First-principles data

r2SCAN predicts that ZnWO4 [C2/m, no. 12] (ISPIN = 1) has a density of 6.76 g/cm³ and a cohesive energy of 5.58 eV/atom. When ZnWO4 (P2/c) is measured, the density is 7.87 g/cm³.

PBE gives Ca3NiGa3Ge2 [P-62m, no. 189] a density of 4.87 g/cm³, an energy above competing phases of 45 meV/atom, a cohesive energy of 3.39 eV/atom and a states at Fermi level of 0.33 per eV per atom.

r²SCAN+rVV10 gives RbBa2LuS4 [Cmmm, no. 65] a density of 4.69 g/cm³, an energy above competing phases of 47 meV/atom and a cohesive energy of 5.01 eV/atom.

r²SCAN+rVV10 gives Tl2PdSe2 [Pbam, no. 55] a density of 8.82 g/cm³, an energy above competing phases of -4 meV/atom, a cohesive energy of 3.34 eV/atom and a states at Fermi level of 0.08 per eV per atom.

r2SCAN gives SnNbS2 [P63/mmc] a density of 5.41 g/cm³, an energy above competing phases of 0 meV/atom, a cohesive energy of 4.89 eV/atom and a states at Fermi level of 0.28 per eV per atom. In the lab, SnNbS2 (P63/mmc) shows a density of 5.51 g/cm³ (X-ray density, X-ray powder diffraction).

r2SCAN predicts that LiCuBeSe2 [P-4m2, no. 115] has a density of 4.78 g/cm³, an energy above competing phases of 129 meV/atom and a cohesive energy of 3.59 eV/atom.

r2SCAN predicts that orthorhombic Lu2Mo3O12 has a density of 4.06 g/cm³, an energy above competing phases of -17 meV/atom and a cohesive energy of 6.21 eV/atom.

r²SCAN+D4 predicts that Li2PtH2 [I4/mmm, no. 139] has a density of 7.25 g/cm³, an energy above competing phases of -30 meV/atom and a states at Fermi level of 0.10 per eV per atom.

r2SCAN predicts that Y2GeB2 [Cmmm, no. 65] has a density of 5.35 g/cm³, an energy above competing phases of 219 meV/atom, a cohesive energy of 5.51 eV/atom and a states at Fermi level of 0.46 per eV per atom.

r2SCAN predicts that Y2AlSi2 [Immm, no. 71] has a density of 4.26 g/cm³, an energy above competing phases of -6 meV/atom, a cohesive energy of 5.02 eV/atom and a states at Fermi level of 0.45 per eV per atom.

r²SCAN+rVV10 predicts that TlNbOF4 [Pbcm, no. 57] has a density of 5.89 g/cm³, an energy above competing phases of -9 meV/atom and a cohesive energy of 5.19 eV/atom.

r2SCAN predicts that Ba4Zn5As2O6 [I4/mmm, no. 139] has a density of 6.24 g/cm³, an energy above competing phases of 104 meV/atom, a cohesive energy of 3.99 eV/atom and a states at Fermi level of 0.04 per eV per atom.

r2SCAN gives BaInAsO [Cmc21] a density of 5.49 g/cm³, an energy above competing phases of 5 meV/atom and a cohesive energy of 4.10 eV/atom.

r²SCAN+rVV10 gives Rb2HfBr6 [P-3m1, no. 164] a density of 4.70 g/cm³, an energy above competing phases of 17 meV/atom and a cohesive energy of 3.76 eV/atom.

r2SCAN gives Li2BeH4 [I-4, no. 82] a density of 0.69 g/cm³, an energy above competing phases of 65 meV/atom and a cohesive energy of 2.62 eV/atom.

r²SCAN+rVV10 gives Li2PtTe [P63/mmc] a density of 7.58 g/cm³, a cohesive energy of 3.62 eV/atom and a states at Fermi level of 0.068 per eV per atom.

r2SCAN predicts that Hg2WO4 [C2/c, no. 15] has a density of 9.39 g/cm³, an energy above competing phases of -29 meV/atom and a cohesive energy of 4.39 eV/atom.

r2SCAN gives CdAl2O4 [I-4, no. 82] a density of 4.10 g/cm³, an energy above competing phases of 62 meV/atom and a cohesive energy of 5.46 eV/atom.

r2SCAN predicts that VMnCo2 [Fm-3m] has a density of 7.82 g/cm³, an energy above competing phases of -34 meV/atom, a cohesive energy of 4.55 eV/atom and a states at Fermi level of 0.66 per eV per atom.

r2SCAN predicts that K2Na(BF4)F2 [I-42m, no. 121] has a density of 2.50 g/cm³ and a cohesive energy of 4.50 eV/atom.

r2SCAN gives Li3SiB3O8 [P2, no. 3] a density of 2.83 g/cm³, an energy above competing phases of 32 meV/atom and a cohesive energy of 6.01 eV/atom.

r2SCAN predicts that Sc2PtAuSb2 [P-4m2, no. 115] has a density of 9.01 g/cm³, an energy above competing phases of 107 meV/atom, a cohesive energy of 4.66 eV/atom and a states at Fermi level of 0.60 per eV per atom.

r2SCAN predicts that Ba2NF [Pmmn] has a density of 5.58 g/cm³, an energy above competing phases of 23 meV/atom and a cohesive energy of 4.37 eV/atom.

r2SCAN gives K2PtO3 [C2/m] a density of 6.31 g/cm³, an energy above competing phases of 115 meV/atom and a cohesive energy of 3.77 eV/atom.

PBEsol gives ScAl2B6 [P6/mmm, no. 191] a density of 3.42 g/cm³ and a states at Fermi level of 0.18 per eV per atom.

r2SCAN predicts that YAgS2 [I41md, no. 109] has a density of 4.92 g/cm³, an energy above competing phases of 21 meV/atom and a cohesive energy of 4.77 eV/atom.

r2SCAN gives Mg3CuAl3Si2 [P-62m, no. 189] a density of 3.01 g/cm³, an energy above competing phases of 37 meV/atom, a cohesive energy of 3.37 eV/atom and a states at Fermi level of 0.29 per eV per atom.

r²SCAN+rVV10 predicts that TbO(OH) [P21/m, no. 11] has a density of 7.19 g/cm³ and an energy above competing phases of -28 meV/atom. In experiments on it, the density is 6980 kg/m³, or 6.98 g/cm³ (monoclinic).

r²SCAN+rVV10 predicts that Na6LiP5O16 [Cc, no. 9] has a density of 2.45 g/cm³ and a cohesive energy of 4.98 eV/atom.

r2SCAN gives Mg(SCN)2 [Pm, no. 6] a density of 1.92 g/cm³, an energy above competing phases of 268 meV/atom and a cohesive energy of 4.85 eV/atom.

r2SCAN predicts that BaNi2Ge [Cmcm, no. 63] has a density of 6.51 g/cm³, an energy above competing phases of 63 meV/atom, a cohesive energy of 4.15 eV/atom and a states at Fermi level of 0.47 per eV per atom.

r2SCAN predicts that LiAgF4 [I4/mcm] has a density of 4.51 g/cm³, an energy above competing phases of 32 meV/atom and a cohesive energy of 3.18 eV/atom.